Task: estimate the ωB97X-D3(BJ) result for Nb(C2H5)F4 + Zn(C2H5)2 → Nb(C2H5)2F3 + Zn(C2H5)F (gas-phase ligand exchange).
Answer: Zn-F distance (new bond in the second product) 1.76 Å, Zn-F Mayer bond order (new bond in the second product) 0.79 and Hirshfeld charge on the Zn in the second product 0.56 e